DFT-r2SCAN gives Zr2CoSi (Pmc21, no. 26) a formation energy of -0.63 eV/atom.